Calculated properties

HfZrSn₂S₆Se₂ (P3m1, #156), superlattice, 1/1 stacking; SevenNet-l3i5+D3(BJ) (machine-learned potential); cell volume per atom 23 Å3/atom
ZnCdHg₄S₂Te₄ (P3m1, #156), superlattice, 1/1 stacking; PET-MAD-S 1.6 (machine-learned potential); cell volume per atom 31 Å3/atom
ordered BeI₀.₅Br₁.₅ (Cm, #8); r²SCAN+D3(BJ); cell volume per atom 29 Å3/atom
TaInS₂ (P6̄m2, #187); revPBE; cell volume per atom 22 Å3/atom
InGaPBi (P3m1); PET-MAD-S 1.6 (machine-learned potential); cell volume per atom 29 Å3/atom
SnCdSeS (R3̄m, #166), superlattice, 4/4 stacking; GGA-PBEsol; cell volume per atom 23 Å3/atom
ordered Si₀.₅Ge₀.₅ (Pmma, #51), superlattice, 4/4 stacking; GGA-PBEsol; cell volume per atom 21 Å3/atom
ZnCdHg₂S₄ (Pm, #6), superlattice, 3/3 stacking; PW91; cell volume per atom 25 Å3/atom